Simulation summary

## Zr2TiNbC2Si2 in Pmm2, -0.8% biaxial strain in the (010) plane
MACE-MPA-0 (machine-learned potential) results
energy relative to the unstrained cell: 1.373 meV/atom
mean in-plane stress, positive in tension: -1.819 GPa

## YSc₄N₅ in Immm, (001)-plane biaxial strain: -3%
PET-OMat-S (machine-learned potential) results
energy relative to the unstrained cell: 30.42 meV/atom
mean in-plane stress, positive in tension: -13.89 GPa

## lautite (CuAsS) in Pnma, (001)-plane biaxial strain: +2%
PET-OMAD-S (machine-learned potential) results
energy relative to the unstrained cell: 3.819 meV/atom
mean in-plane stress, positive in tension: 1.553 GPa

## ordered GaTe₀.₅Se₀.₅ in P3m1, uniaxially strained by +1.6% along [112̄0]
MACE-MPA-0+D3(BJ) (machine-learned potential) results
energy relative to the unstrained cell: 1.329 meV/atom
uniaxial stress, positive in tension: 0.986 GPa

## In₂GaN₂As in P3m1, uniaxially strained by +1% along [0001]
PET-OMAD-S (machine-learned potential) results
energy relative to the unstrained cell: 0.699 meV/atom
uniaxial stress, positive in tension: 1.256 GPa

## wurtzite CuCl, (0001)-plane biaxial strain: -1.5%
GFN1-xTB (tight binding) results
energy relative to the unstrained cell: 2.119 meV/atom
mean in-plane stress, positive in tension: -1.076 GPa

## InCu₇O₄ in C2/m, (100)-plane biaxial strain: -3%
PBEsol results
energy relative to the unstrained cell: 2.890 meV/atom
mean in-plane stress, positive in tension: -1.077 GPa

## CuInGeSe₄ in I4̄, (001)-plane biaxial strain: +1%
AM05 results
energy relative to the unstrained cell: 0.589 meV/atom
mean in-plane stress, positive in tension: 0.374 GPa

## In₃GaAl₂N₆ in Cm, under biaxial strain of +2% in the (100) plane, other dimensions fixed
MACE-MPA-0 (machine-learned potential) results
energy relative to the unstrained cell: 9.710 meV/atom
mean in-plane stress, positive in tension: 5.615 GPa

## RuNiGe₄ in R3̄m, (101̄0)-plane biaxial strain: +1%
PET-OMAD-S (machine-learned potential) results
energy relative to the unstrained cell: 0.973 meV/atom
mean in-plane stress, positive in tension: 1.022 GPa

## Hf₂Zr₂C₃N in R3̄m, under biaxial strain of +2.4% in the (0001) plane, other dimensions fixed
PET-OMat-S (machine-learned potential) results
energy relative to the unstrained cell: 24.01 meV/atom
mean in-plane stress, positive in tension: 12.21 GPa

## L12 PdAu₃, uniaxially strained by -3% along [001]
EAM (force field) results
energy relative to the unstrained cell: 2.389 meV/atom
uniaxial stress, positive in tension: -1.478 GPa

## ordered Ge₀.₁₂₅Si₀.₈₇₅C in P3m1, uniaxially strained by +0.75% along [0001]
PET-OMAD-S (machine-learned potential) results
energy relative to the unstrained cell: 0.922 meV/atom
uniaxial stress, positive in tension: 3.715 GPa

## SnSi4C5 in I-4m2, +1.12% shear strain between [110] and [001]
PBE results
energy relative to the unstrained cell: 0.858 meV/atom
shear stress: 2.128 GPa

## ordered CoGe₀.₅Si₀.₅ in P2₁, (001)-plane biaxial strain: +1%
PBEsol results
energy relative to the unstrained cell: 2.399 meV/atom
mean in-plane stress, positive in tension: 3.440 GPa

## Mg₅Cd₂O₇ in C2/m, (001)-plane biaxial strain: -2%
PBEsol results
energy relative to the unstrained cell: 8.118 meV/atom
mean in-plane stress, positive in tension: -6.377 GPa

## WS₂, 2D slab, uniaxially strained in-plane by -1.5%, normal to a shortest lattice vector
MACE-MPA-0 (machine-learned potential) results
energy relative to the unstrained cell: 1.742 meV/atom
uniaxial stress, positive in tension: -1.254 N/m

## In₆SbAs₂P₃ in P31m, (0001)-plane biaxial strain: -1%
PBE results
energy relative to the unstrained cell: 2.031 meV/atom
mean in-plane stress, positive in tension: -1.135 GPa

## ordered HfS₀.₂₅Se₁.₇₅ in Cm, (100)-plane biaxial strain: -1.2%
PBE+D3(BJ) results
energy relative to the unstrained cell: 3.756 meV/atom
mean in-plane stress, positive in tension: -1.822 GPa

## Co₃Mn in Pm3̄m, (001)-plane biaxial strain: -0.5%
MEAM (force field) results
energy relative to the unstrained cell: 0.410 meV/atom
mean in-plane stress, positive in tension: -1.185 GPa

## ordered Al₃Si₀.₅Ge₀.₅ in P6̄m2, uniaxially strained by -1.5% along [11̄00]
PET-OMAD-S (machine-learned potential) results
energy relative to the unstrained cell: 0.586 meV/atom
uniaxial stress, positive in tension: -0.821 GPa

## ordered Sn₀.₅Ge₀.₅Si₂N₄ in Pm, uniaxially strained by -1.5% along [001]
PBEsol results
energy relative to the unstrained cell: 1.803 meV/atom
uniaxial stress, positive in tension: -3.044 GPa

## baddeleyite-type HfO₂, uniaxially strained by -2% along [010]
PBE results
energy relative to the unstrained cell: 3.759 meV/atom
uniaxial stress, positive in tension: -4.950 GPa

## ZrSnO₄ in P3̄m1, under biaxial strain of +1.5% in the (0001) plane, other dimensions fixed
PET-OMat-S+D3(BJ) (machine-learned potential) results
energy relative to the unstrained cell: 7.464 meV/atom
mean in-plane stress, positive in tension: 5.615 GPa